{"compound": "amorphous SiO2 with 4.1 OH per nm²", "system": "(dimethylamino)dimethyl(3,3,3-trifluoropropyl)silane adsorbed, 1.45 nm² cell", "method": "optB88-vdW//r2SCAN+rVV10", "remark": "not checked against measurements; one patch of a glass that a learned potential made; the slab has a lower form", "molecular adsorption energy, E(surface + molecule) − E(surface) − E(molecule) [eV]": -1.39}
{"compound": "a-Si3N4 with 4.3 NH2/nm² and 4.3 NH/nm²", "system": "bis(ethylcyclopentadienyl)ruthenium adsorbed on a full inhibitor layer of pivalic acid (bound by tBuCOOH + NH2* → C5H9O2* + NH3; 3.4 per nm²), 1.16 nm² supercell", "method": "optB88-vdW//r2SCAN+rVV10", "remark": "not checked against measurements; one patch of a glass that a learned potential made; the slab has a lower form", "molecular adsorption energy, E(surface + molecule) − E(surface) − E(molecule) [eV]": -0.85}